Within DFT (r2SCAN), delafossite CuRhO$_{2}$(11$\bar{2}$0) surface (R$\bar{3}$m) (9.2-Å-thick slab) is found to have a surface energy of 1.53 J/m2.

Within DFT (PBE), CdZn$_{2}$O$_{3}$(11$\bar{2}$0) surface (P3m1) (8.4-Å-thick slab) is found to have a surface energy of 0.65 J/m2.

Within WC, TiTaGe$_{2}$Si$_{2}$(100) surface (C2) (6.4-Å-thick slab) (remark: doubtful: it includes the strain energy of another functional's geometry) is found to have a surface energy of 1.95 J/m2.

Within DFT (PBEsol), ZrTiN$_{2}$(10$\bar{1}$0) surface (R$\bar{3}$m) (3.6-Å-thick slab) (remark: doubtful: it includes the strain energy of another functional's geometry) is found to have a surface energy of 3.00 J/m2.

Pb$_{2}$Si$_{3}$C$_{5}$(100) surface (C2) (3.7-Å-thick slab) was studied in PET-OMat-S (machine-learned potential), where its surface energy equals 1.22 J/m2.

YRh$_{2}$Ge$_{2}$(100) surface (I4/mmm) (4.1-Å-thick slab) was studied in DFT (r2SCAN), where its surface energy equals 1.66 J/m2.

TlTaS$_{3}$(010) surface (Pnma) (3.5-Å-thick slab) was studied in PET-OMat-S (machine-learned potential), where its surface energy equals 0.14 J/m2.

Within DFT (PBEsol), TiRuO$_{4}$(100) surface (P$\bar{4}$2$_{1}$m) (9.3-Å-thick slab) is found to have a surface energy of 1.33 J/m2.

Within non-SCC DFTB (tight binding), the (11-20) surface of SiC (R-3m) (9.2 Å film) is found to have a surface energy of 2.34 J/m2. In experiments on SiC (phase not stated), the mean surface energy is 2.8 J/m² (ceramic).

LaY(11$\bar{2}$0) surface (P$\bar{6}$m2) (9.0-Å-thick slab) was studied in DFT (PBEsol), where its surface energy equals 0.97 J/m2.

Within PET-OMat-S (machine-learned potential), AlWCN(11$\bar{2}$0) surface (P3m1) (4.7-Å-thick slab) is found to have a surface energy of 1.68 J/m2.

Within DFT (PBEsol), full-Heusler TaRu$_{2}$Al(110) surface (8.7-Å-thick slab) is found to have a surface energy of 2.96 J/m2.